First-principles data

| Crystal | Symmetry | Theory | Theoretical energy band gap [eV] |
|---|---|---|---|
| MgZnP | C2/m | r²SCAN0 | 1.3 |